Task: estimate the rev-vdW-DF2 result for SiI$_2$CH$_2$CHCH$_2$ on Si-terminated CoSi$_2$(111).
Answer: nearest-neighbour C_ads–Co_surf distance 2.08 Å, nearest-neighbour C_ads–Si_surf distance 2.17 Å, nearest-neighbour Si_ads–Co_surf distance 2.27 Å, shortest Si_ads–Si_surf distance 2.77 Å, longest C–C bond in the adsorbed species 1.52 Å and C-Si bond length of the adsorbed species 1.92 Å

Task: estimate the DFT-r2SCAN result for the (30-32)[1-210] symmetric tilt grain boundary in hcp Ti (remark: may depend on the cell's size).
Answer: closest Ti-Ti approach 2.61 Å

Task: estimate the DFT-r2SCAN result for an O atom (bonded to 4 Zn; 3.16 Å from the defect) at an O vacancy holding two H (charge 0; as two H on metals; the missing O was bonded to 4 Zn; nearest metals Zn at 1.7 Å, Zn at 1.8 Å, Zn at 2.8 Å, Zn at 2.9 Å and Zn at 3.7 Å) in amorphous Ga-Zn oxide (Ga:Zn = 1:5) (remark: not checked against measurements; a learned potential made the glass; with the core hole its sign may differ).
Answer: O 1s binding energy shift without final-state effects, relative to the O average in the defect-free film -0.38 eV and change in the atom's initial-state O 1s binding energy on introducing the defect -0.02 eV

Q: What does DFT-r2SCAN give for an O atom (bonded to 1 In, 1 Ga and 1 Zn; 2.78 Å from the defect) at an O vacancy holding two H (charge 0; as two H on metals; the missing O was bonded to 3 In; nearest metals In at 2.0 Å, In at 2.2 Å, In at 2.5 Å, Zn at 2.6 Å and In at 3.6 Å) in amorphous In-Ga-Zn oxide (In:Ga:Zn = 3:1:1) (remark: not checked against measurements; a learned potential made the glass; with the core hole its sign may differ)?
A: The O 1s binding energy shift without final-state effects, relative to the O average in the defect-free film is -0.78 eV and the change in the atom's initial-state O 1s binding energy on introducing the defect is 0.00 eV.

Task: estimate the rev-vdW-DF2 with spin-orbit coupling result for 3L WSe$_2$ (AbA/BcB/AbA) (stacking read from the bottom up, capitals denote anions, electrostatically doped in a symmetric double-gate geometry, carrier temperature 300 K, ions clamped) (remark: not checked against measurements; rough if the carriers fill a light pocket).
Answer: μ − E$_{VBM}$ at an areal hole density of 3×10¹³ cm⁻² -36 meV, μ − E$_{VBM}$ at an areal hole density of 1×10¹³ cm⁻² 9 meV, μ − E$_{VBM}$ at an areal hole density of 0.3×10¹³ cm⁻² 38 meV, height of the Fermi level above the bottom of the conduction band at 0.3×10¹³ electrons per square centimeter -44 meV, height of the Fermi level above the bottom of the conduction band at 1×10¹³ electrons per square centimeter -7 meV and height of the Fermi level above the bottom of the conduction band at 3×10¹³ electrons per square centimeter 37 meV

Q: What does r²SCAN + Boltzmann transport with a constant mean free path give for Ni2Ge [P63/mmc] (r2SCAN structure) (remark: this method missed its lab check; the lattice has imaginary phonons at 295 K in one or more functionals)?
A: The apparent carrier density 1/(e·abs(⟨R$_H$⟩)) at 295 K is 9.18 ×10²² cm⁻³ and the Hall mobility per nm of mean free path at 295 K is 0.807 cm² V⁻¹ s⁻¹.

Q: What does rev-vdW-DF2 give for the band of the Ge-H stretch of GeH2 bonded to two Si (the higher in wavenumber of 2 such; one mode per cell) at the reacting site before the step H* + H* → H2(g) (with both atoms from the first of two neighbouring top atoms that aren't dimerised (SiH-H and GeH-H); each site atom also has an outer H) on H-covered Si(001)-2×1 (2.4 nm² cell)?
A: The average interatomic distance in the bonds that stretch is 1.544 Å.

Q: What does HSE06 on r²SCAN geometries give for an O atom (bonded to 2 Ga and 2 Zn; 3.84 Å from the defect) at interstitial H (charge +1; as a hydroxyl; nearest metals Ga at 2.2 Å, Zn at 2.4 Å, Zn at 2.5 Å, Zn at 2.6 Å and Ga at 2.7 Å) in amorphous gallium-zinc oxide (1:1 Ga:Zn) (remark: such values missed their lab check; a learned potential made the glass)?
A: The ¹⁷O QCC (C_Q) is 2.33 MHz.